- calcium europium aluminum oxide (CaEuAl₃O₇) (space group #4): DFT (r2SCAN) conduction-band effective mass 25.00 m_e